Simulation summary

We ran r2SCAN+D4 on Ga2BNAs2 (space group P3m1) and found that its near-Fermi-level density of states (DOS, window half-width ≈ 0.4 eV) is 0.066 states/eV per atom.